Computed values

- Ti-Fe-Al compound Ti6Fe7Al16 in Fm-3m: r2SCAN meta-GGA avg. Bader vol. (Ti) 12.6 Å3, avg. Bader vol. (Fe) 24.8 Å3, avg. Bader vol. (Al) 10.5 Å3
- barium calcium selenide (BaCaSe2) in R-3m: r2SCAN+rVV10 avg. Bader vol. (Ba) 27.4 Å3, avg. Bader vol. (Ca) 14.5 Å3, avg. Bader vol. (Se) 40.4 Å3
- ZrSi2 in Fddd: r2SCAN meta-GGA avg. Bader vol. (Zr) 13.8 Å3, avg. Bader vol. (Si) 18.0 Å3
- (NH4)2ReI6 in P4/mnc: r2SCAN+rVV10 avg. Bader vol. (N) 16.3 Å3, avg. Bader vol. (H) 3.4 Å3, avg. Bader vol. (Re) 17.3 Å3, avg. Bader vol. (I) 46.1 Å3
- potassium thallium hafnium telluride (KTlHfTe3) in P2_1/m: r2SCAN+rVV10 avg. Bader vol. (K) 22.5 Å3, avg. Bader vol. (Tl) 31.1 Å3, avg. Bader vol. (Hf) 15.5 Å3, avg. Bader vol. (Te) 44.1 Å3
- Pa-Pd-Cu compound PaPd6Cu in P4/mmm: r2SCAN meta-GGA avg. Bader vol. (Pa) 17.1 Å3, avg. Bader vol. (Pd) 16.2 Å3, avg. Bader vol. (Cu) 12.3 Å3
- barium neodymium ruthenium oxide (Ba2NdRuO6) in C2/m: r2SCAN meta-GGA avg. Bader vol. (Ba) 23.3 Å3, avg. Bader vol. (Nd) 15.6 Å3, avg. Bader vol. (Ru) 9.7 Å3, avg. Bader vol. (O) 13.7 Å3
- BaNdCuO2(BO3) in P4bm: r2SCAN+U avg. Bader vol. (Ba) 22.2 Å3, avg. Bader vol. (Nd) 15.6 Å3, avg. Bader vol. (Cu) 9.8 Å3, avg. Bader vol. (B) 1.4 Å3, avg. Bader vol. (O) 13.1 Å3
- Zr-Pt-Cu compound ZrPt2Cu in Pmmn: r2SCAN meta-GGA avg. Bader vol. (Zr) 11.9 Å3, avg. Bader vol. (Pt) 19.5 Å3, avg. Bader vol. (Cu) 12.0 Å3
- W2CoPt8 in C2/m: r2SCAN meta-GGA avg. Bader vol. (W) 12.6 Å3, avg. Bader vol. (Co) 10.3 Å3, avg. Bader vol. (Pt) 16.2 Å3
- BClH5N in Cmc2_1: r2SCAN+rVV10 avg. Bader vol. (N) 13.4 Å3, avg. Bader vol. (H) 6.2 Å3, avg. Bader vol. (B) 2.8 Å3, avg. Bader vol. (Cl) 30.7 Å3
- C28H46Pb in P-1: r2SCAN+rVV10 avg. Bader vol. (Pb) 31.0 Å3, avg. Bader vol. (C) 9.3 Å3, avg. Bader vol. (H) 7.1 Å3
- Zr2Zn2GaAl in P-6m2: r2SCAN meta-GGA avg. Bader vol. (Zr) 15.9 Å3, avg. Bader vol. (Zn) 19.1 Å3, avg. Bader vol. (Ga) 19.2 Å3, avg. Bader vol. (Al) 14.4 Å3
- Sr-La-Mg-In compound Sr2LaMg2In2 in R-3m: r2SCAN meta-GGA avg. Bader vol. (Sr) 36.6 Å3, avg. Bader vol. (La) 26.8 Å3, avg. Bader vol. (Mg) 11.8 Å3, avg. Bader vol. (In) 61.7 Å3
- YSc3Rh4 in R-3m: r2SCAN meta-GGA avg. Bader vol. (Y) 13.6 Å3, avg. Bader vol. (Sc) 10.4 Å3, avg. Bader vol. (Rh) 23.6 Å3
- La2Re3B7 in Pcca: r2SCAN meta-GGA avg. Bader vol. (La) 19.4 Å3, avg. Bader vol. (Re) 16.2 Å3, avg. Bader vol. (B) 9.2 Å3
- Cu3Au4Zn2 in C2/m: r2SCAN meta-GGA avg. Bader vol. (Cu) 11.6 Å3, avg. Bader vol. (Au) 18.7 Å3, avg. Bader vol. (Zn) 11.2 Å3
- lithium protactinium titanium telluride (Li3PaTi2Te6) in C2/m: r2SCAN+rVV10 avg. Bader vol. (Li) 4.1 Å3, avg. Bader vol. (Pa) 22.2 Å3, avg. Bader vol. (Ti) 12.8 Å3, avg. Bader vol. (Te) 40.8 Å3
- C10H10Cl2N2S2Zn in C2/c: r2SCAN+rVV10 avg. Bader vol. (N) 12.9 Å3, avg. Bader vol. (H) 5.4 Å3, avg. Bader vol. (Zn) 12.5 Å3, avg. Bader vol. (C) 10.1 Å3, avg. Bader vol. (S) 29.6 Å3, avg. Bader vol. (Cl) 34.7 Å3
- alpha-B2O3 in P3121: r2SCAN meta-GGA avg. Bader vol. (B) 1.4 Å3, avg. Bader vol. (O) 14.3 Å3
- Ag3CuF7 in Cc: r2SCAN+U avg. Bader vol. (Ag) 17.0 Å3, avg. Bader vol. (Cu) 9.6 Å3, avg. Bader vol. (F) 12.9 Å3
- AlTaVO6 in P42nm: r2SCAN+U avg. Bader vol. (Al) 3.2 Å3, avg. Bader vol. (Ta) 8.8 Å3, avg. Bader vol. (V) 6.9 Å3, avg. Bader vol. (O) 12.0 Å3
- Eu2RuH6 in Fm-3m: r2SCAN meta-GGA avg. Bader vol. (Eu) 19.4 Å3, avg. Bader vol. (Ru) 16.3 Å3, avg. Bader vol. (H) 8.2 Å3
- Mg-Ta-Ir compound MgTa5Ir6 in Immm: r2SCAN meta-GGA avg. Bader vol. (Mg) 4.6 Å3, avg. Bader vol. (Ta) 12.7 Å3, avg. Bader vol. (Ir) 20.0 Å3